r²SCAN gives intermetallic NdZn$_{2}$ (Imma) (remark: 4f moments left out) a magnetic moment of 0.00 μB/atom. As measured, it has a saturation moment per atom of 0.607 μB (KHg2 type). r²SCAN predicts that antiperovskite Mn$_{3}$RhN has a largest atomic moment of 3.17 μB, a magnetisation of 0.00 T, a size of the spin polarisation at Fermi level of 0.0 % and a lead of parallel spins over the best other order of -193 meV per magnetic atom. r²SCAN predicts that the (3 1 1) surface plane of C15 NaPt$_{2}$ has a surface energy of 1.43 J/m2. DD-r2SCANH with spin-orbit coupling gives MgZrTeO6 (P321) an excess of the least direct gap over the band gap by DD-r2SCANH of 0.10 eV. r2SCAN+rVV10, against HSE06's band edges predicts that phosphorus on the sulfur site in zinc beryllium sulfide (ZnBeS$_{2}$) (R3m) has a dopant's acceptor level above the valence-band top of 0.96 eV and a defect's deepest level, from the nearer band edge of 0.96 eV. r2SCAN+rVV10 gives cerium palladium phosphide (CePdP) (P6$_{3}$/mmc) a largest atomic moment of 0.97 μB, a magnetisation of 0.00 T, a size of the spin polarisation at Fermi level of 0.0 % and a lead of parallel spins over the best other order of -3 meV per magnetic atom. GGA-PBE gives the (0001) surface plane of 1T-zirconium ditelluride a surface energy of 0.02 J/m2. learned potential, on a structure that it relaxed and DFT didn't gives the (1 1 0) surface plane of intermetallic RhGa$_{3}$ (Cmcm) an adsorption energy of H by a learned potential, which relaxed the structure of -0.18 eV, an adsorption energy of O by a learned potential, which relaxed the structure of 0.35 eV and an adsorption energy of H less that of O by a learned potential, which relaxed the structure of -0.53 eV.